γ-InSe (R3m) with P on 6.25% of the Se sites (1.1×10²¹ cm⁻³) (bulk layered crystal, periodic array of neutral dopants, site beside 3 In (in its layer's lower half, along z), at the undoped r2SCAN+rVV10 lattice, site symmetry 3m, no spin-orbit coupling) was studied in TASK on r2SCAN+rVV10 geometries (remark: not checked against measurements; another form is close in energy, and other methods may prefer it), where its ⟨E⟩ of the P p level in the valence band w.r.t. the valence band top equals -1.24 eV, its bottom of the P p level in the valence band (above the valence band edge) equals -1.72 eV, its phosphorus p band top in the valence band above the valence band edge equals -0.95 eV, its occupation of the P p-like state in the valence band equals 100 % and its share on P of the P p level in the valence band equals 30 %.